Calculated properties

Task: estimate the r2SCAN ΔSCF on r2SCAN+rVV10 geometries result for a surface W atom (bonded to H and 10 W; level with the adsorbate-free surface's top heavy atom; one of 2 alike) beside the adsorbed product of the step EtSH → SEt* + H* (EtSH dissociates at a bond to H) on uncovered (110) face of tungsten (coverage 0.88 per nm²) (remark: its lab check passed, but had no case like this; the product may have lower forms).
Answer: W 4f7/2 binding energy (referenced to the Fermi level, calibrated to one measured line) 31.18 eV, XPS chemical shift of W 4f7/2 from the substrate component -0.21 eV, ΔBE_initial(W 4f7/2) vs. substrate peak -0.08 eV and final-state term of ΔE_B(W 4f7/2) relative to the substrate peak -0.13 eV